DFT results

Zn3CdMgS5 (No. 160); r2SCAN; lowest optical phonon at the zone centre (negative if imaginary): 34.80 cm⁻¹
Zn4MgSe3Te2 (No. 8), -2% biaxial strain in the (001) plane; r2SCAN; lowest optical phonon at the zone centre (negative if imaginary): 47.67 cm⁻¹; mean electronic relative permittivity: 6.469; long-wavelength refractive index (mean over directions): 2.543
tetragonal Cu3AsS4, +3% uniaxial strain along [100], other dimensions held; PBEsol; lowest optical phonon at the zone centre (negative if imaginary): 78.17 cm⁻¹
CrCdF6 (No. 148), on the lattice of ZnCrF6; r2SCAN; lowest optical phonon at the zone centre (negative if imaginary): 119.8 cm⁻¹
Ga2Cu2Se3Te (No. 5); PET-MAD-S 1.6+D3(BJ) (machine-learned potential); lowest optical phonon at the zone centre (negative if imaginary): 53.45 cm⁻¹
HfAg5 (P4/mmm); r2SCAN; lowest optical phonon at the zone centre (negative if imaginary): 53.71 cm⁻¹
zircon-type LuVO4 (I41/amd); r2SCAN; lowest optical phonon at the zone centre (negative if imaginary): 97.09 cm⁻¹
W4Zn3CdO16 (No. 3); PET-OMAD-S+D3(BJ) (machine-learned potential); lowest optical phonon at the zone centre (negative if imaginary): 68.69 cm⁻¹
AlMo5 (No. 65); PET-MAD-S 1.6 (machine-learned potential); lowest optical phonon at the zone centre (negative if imaginary): 125.8 cm⁻¹
zinc telluride (ZnTe) (No. 216), +4.5% shear strain between [001] and [110]; PBEsol; lowest optical phonon at the zone centre (negative if imaginary): 181.7 cm⁻¹
PbNa2GeSe4 (No. 8), +2.25% biaxial strain in the (010) plane; PBEsol; lowest optical phonon at the zone centre (negative if imaginary): 14.00 cm⁻¹
Cd2Na3Cl7 (No. 139); r2SCAN; lowest optical phonon at the zone centre (negative if imaginary): -93.53 cm⁻¹; mean electronic relative permittivity: 2.765; long-wavelength refractive index (mean over directions): 1.663; birefringence (extraordinary less ordinary index): -0.013
BeMgGe2P4 (No. 82); r2SCAN; lowest optical phonon at the zone centre (negative if imaginary): 124.3 cm⁻¹; mean electronic relative permittivity: 9.219; long-wavelength refractive index (mean over directions): 3.036
Rh2WMg (No. 123); r2SCAN; lowest optical phonon at the zone centre (negative if imaginary): 135.6 cm⁻¹
Pt2Si (I4/mmm), -2.4% biaxial strain in the (100) plane; BLYP; lowest optical phonon at the zone centre (negative if imaginary): 121.7 cm⁻¹
Mg3BeS4 (No. 121); PET-OMAD-S (machine-learned potential); lowest optical phonon at the zone centre (negative if imaginary): 120.6 cm⁻¹
In4ScLuS8 (No. 12), -2% biaxial strain in the (010) plane; r2SCAN; lowest optical phonon at the zone centre (negative if imaginary): 53.32 cm⁻¹
MgHfZn (P4/nmm); MACE-MPA-0 (machine-learned potential) (remark: doubtful: it relaxed to a cell whose proportions differ from the given one's by over 8%); lowest optical phonon at the zone centre (negative if imaginary): 76.60 cm⁻¹
PtCoF6 (No. 148), -1.6% biaxial strain in the (10-10) plane; PBEsol; lowest optical phonon at the zone centre (negative if imaginary): 139.8 cm⁻¹
Be2Cs2PAs (No. 187); r2SCAN; lowest optical phonon at the zone centre (negative if imaginary): 41.85 cm⁻¹; mean lattice thermal conductivity at 300 K: 8.870 W/(m K); lattice thermal conductivity across the c axis at 300 K: 12.05 W/(m K); mean lattice thermal conductivity at 300 K with a single isotope of each element: 8.870 W/(m K)
niobium subcarbide (Nb2C) (No. 164), -3.6% uniaxial strain along [0001], other dimensions held; CHGNet 0.3.0 (machine-learned potential); lowest optical phonon at the zone centre (negative if imaginary): 82.52 cm⁻¹
AgNi3Co2 (No. 123), +1.5% biaxial strain in the (001) plane; SevenNet-0 (machine-learned potential); lowest optical phonon at the zone centre (negative if imaginary): 70.27 cm⁻¹
K4H3F (No. 139), at 1.5 GPa; r²SCAN+D3(BJ); lowest optical phonon at the zone centre (negative if imaginary): 84.18 cm⁻¹; mean electronic relative permittivity: 2.462; long-wavelength refractive index (mean over directions): 1.569; birefringence (extraordinary less ordinary index): -0.003
Al3InAsSb3 (No. 8); PBEsol; lowest optical phonon at the zone centre (negative if imaginary): 35.95 cm⁻¹